| Formula | Symmetry | Case | experiment | Theory | Remark | Result |
|---|---|---|---|---|---|---|
| trigonal HfTi₂C₃ | P3m1 | - | - | GGA-PBEsol | - | C33 237.4 GPa; C44 20.90 GPa; Poisson's ratio ν_H in the Hill approximation 0.422; polycrystalline longitudinal elastic wave velocity v_l 5.727 km/s; polycrystalline transverse sound velocity 2.104 km/s; Debye temperature from elastic constants 296.8 K |
| hexagonal Ta₄Nb₃ | P6/mmm | - | - | MACE-MPA-0 (machine-learned potential) | - | V/N 18.8 Å^3/atom |
| rhombohedral ordered AlP₀.₅Sb₀.₅ | R3m | at a pressure of 4 GPa | - | r²SCAN | - | V/N 23.5 Å^3/atom |
| cubic NiGaP | F4̄3m | at the lattice parameters of NiAlP | - | LDA | - | density of states N(E) averaged over approximately E_F ± 0.2 eV 0.275 states/eV per atom; avg. Fermi velocity v_F 6.362 10⁵ m/s; largest single-site spin moment (m_max) 0.000 μ_B |
| tetragonal CuAuSn | I4/mmm | ε_[110] = +1.5%, uniaxial | - | r²SCAN+SOC | - | density of states N(E) averaged over approximately E_F ± 0.2 eV 0.287 states/eV per atom; E_strain 1.156 meV/atom; uniaxial stress σ (positive in tension) 1.095 GPa |
| rhombohedral YScSe₂ | R3̄m | - | - | GGA-PBEsol | - | lattice parameter a 3.918 Å; unit cell dimension c 19.24 Å; mass density 5.684 g/cc; mean NN distance 2.743 Å |
| Hf2SnSTe3Se2 | P1 | - | - | rVV10 | - | mean Te–neighbor distance (3 nearest neighbors) 2.963 Å |
| Ag2O | Cmcm | - | Ag2O (Pn-3m): band gap = 1.2 eV (300 K) | PBEsol+D3 | doubtful: the gap is so narrow that the bands may be crossed or inverted | theoretical energy gap 0.08 eV |
| trigonal NbVW | P3̄m1 | +5.4% shear deformation between [0001] and [11̄00] | - | HSE | - | lowest zone-centre optic mode frequency (negative when imaginary) 130.1 cm⁻¹ |
| Ruddlesden-Popper strontium orthotitanate | I4/mmm | +4.5% shear deformation between [100] and [001] | - | LDA | - | theoretical direct gap E_g,dir 2.002 eV |
| monoclinic Cs₃Bi₃Te₂SSe₃ | Cm | - | - | r²SCAN | - | average high-frequency dielectric constant 8.438; directionally averaged long-wavelength refractive index 2.905 |
| tetragonal Zr₂TiAu | P4/mmm | -1.6% (100) biaxial strain | - | HSE | without LO-TO splitting | highest phonon wavenumber at q = 0 (without LO–TO splitting) 252 cm⁻¹ |
| tetragonal Ni₂AuSn | I4/mmm | - | - | r²SCAN | - | E_f -0.04 eV per atom |
| monoclinic HfMoSn₂S₈ | C2/m | - | - | HSE | - | theoretical energy gap 0.00 eV |
| trigonal NaLaSe₂ | P3̄m1 | - | - | WC | - | V/N 28.8 Å^3/atom |
| tetragonal ordered Mg₀.₂₅Cd₀.₂₅Zn₀.₅Se | P4̄2m | - | - | SevenNet-0 (machine-learned potential) | - | C44 25.00 GPa; Poisson's ratio ν_H in the Hill approximation 0.343; polycrystalline longitudinal elastic wave velocity v_l 3.999 km/s; polycrystalline transverse sound velocity 1.955 km/s; Debye temperature from elastic constants 220.8 K |
| InVO4 | Pnc2 | - | - | GGA-PBEsol | - | theoretical energy gap 2.25 eV |
| tetragonal ScTiAg₄ | P4/mmm | - | - | GGA-PBEsol | - | total magnetic moment per atom 0.08 μB/atom |
| HfTiRuPtSb2 | Cc | +1.6% uniaxial strain along [010] | - | r²SCAN | - | longest Ti–neighbour distance in the first coordination sphere 3.239 Å; mean transverse strain ε_trans -0.475 % |
| monoclinic ordered Ga₀.₅Al₀.₅As | P2₁/m | - | - | r²SCAN | - | E_f -0.32 eV per atom |
| YCd2SbO6 | R3 | - | - | HSE | - | theoretical energy gap 3.54 eV |
| orthorhombic Cu₂HgGeS₂Te₂ | Fmm2 | - | - | PBEsol+D3(BJ) | - | E_f -0.15 eV per atom |
| orthorhombic HfNb₂TaC₄ | Pmm2 | - | - | GGA-PBEsol | - | Debye temperature from elastic constants 658.4 K |
| monoclinic scandium tantalate | P2₁/c | - | - | WC | - | electron band mass 0.64 m_e |